{"formula": "diamond cubic Si", "case": "chromium–boron complex (Cr_i–B_Si), defect charge +1, Cs symmetry, near-C3v geometry", "xc": "PBEsol at r2SCAN's lattice", "mean distance from B to 3 Si neighbours (for the defect's B, 64-site cell, one k-point) [Å]": 2.114}